First-principles data

With CCSD(T) with measured sublimation enthalpies and rev-vdW-DF2's formation energy of the solid, we obtain for the net deposition reaction Ti(C6H6)2 (g) + 2 SiH2Cl2 (g) -> TiSi2 (s) + 2 C6H6 (g) + 4 HCl (g) a 298 K reaction enthalpy of 1.09 eV.